Computed values

Crystal & Case & Method & Remark & Result \\
\hline
H-covered Si(001)-2×1, strained by −1.5% in its plane & reaction Si3H8(g) + H* → SiH3* + Si2H6(g) (exchange with a surface group; the molecule's Si atom gives one of its own H atoms to the leaving group, and takes the surface's) at a surface Si atom, 2.29 nm² cell & transition-state theory on r2SCAN+rVV10 & not checked against measurements; a higher saddle may lie on the way & log10 of the rate constant in s⁻¹ from the adsorbed state at 800 °C 4.1; log10 of the rate constant in s⁻¹ from the adsorbed state at 1000 °C 5.5 \\
α-cristobalite SiO2(101) with 4.9 Q3 silanols per nm² & etch step (*O)3Si(OH) + H2O(g) + H2O(g) → (*O)2Si(OH)2 + *OH + H2O(g) (H2O breaking the Si-O back bond, with a second H2O as the proton's relay), surface unit cell of 1.63 nm² & transition-state theory on r2SCAN+rVV10 & this method missed its lab check on barriers; a higher saddle may lie on the way; the products lie above the transition state & log10 of the rate constant (s⁻¹) from the adsorbed state at 25 °C -14.9; log10 of the rate constant (s⁻¹) from the adsorbed state at 250 °C -3.3; log10 of the rate constant (s⁻¹) from the adsorbed state at 600 °C 2.9 \\
otherwise clean Si(001)-2×1, with its top layer of Ge & reaction SnH2* → Sn* + H2(g) (elimination from an adsorbed fragment; the group's H leaves with one of its own H atoms) bridging neighbouring atoms of two dimers in one row (Ge and Ge), 2.36 nm² cell & transition-state theory on RPBE//r2SCAN+rVV10 & not checked against measurements; the surface rearranged as it relaxed & log10 k (s⁻¹) for barrier crossing from the initial state of the path, 400 °C 7.0; log10 k (s⁻¹) for barrier crossing from the initial state of the path, 600 °C 8.4; log10 k (s⁻¹) for barrier crossing from the initial state of the path, 800 °C 9.3; log10 k (s⁻¹) for barrier crossing from the initial state of the path, 1000 °C 9.9 \\
Ge(111), with one H on each top Ge atom & etch step (*Ge)3GeH + H2O(g) + H2O(g) → (*Ge)3Ge(OH) + H2(g) + H2O(g) (H2O replacing H, with a second H2O as the proton's relay), 1.25 nm² cell & transition-state theory on HSE06-D3(BJ)//r2SCAN+rVV10 with a ωB97M-V cluster correction & r2SCAN+rVV10 missed its lab check on barriers & log10 of the rate constant in s⁻¹ for reaction from the adsorbed state at 25 °C -20.3; log10 of the rate constant in s⁻¹ for reaction from the adsorbed state at 250 °C -7.4; log10 of the rate constant in s⁻¹ for reaction from the adsorbed state at 600 °C -0.6 \\
β-Si3N4(0001) with mixed NH2 (6.0 per nm²) and NH (6.0 per nm²) termination & reaction N-H* + HfCp(NMe2)3 → N-Hf(C5H5)(NMe2)2* + HNMe2 (first ligand exchange), surface cell area 1.50 nm² & transition-state theory on ωB97M-V//r2SCAN+rVV10 & r2SCAN+rVV10 missed its lab check on barriers & log10 of the rate constant in s⁻¹ from the adsorbed state at 100 °C -2.3; log10 of the rate constant in s⁻¹ from the adsorbed state at 200 °C 0.8; log10 of the rate constant in s⁻¹ from the adsorbed state at 300 °C 2.9; log10 of the rate constant in s⁻¹ from the adsorbed state at 400 °C 4.3 \\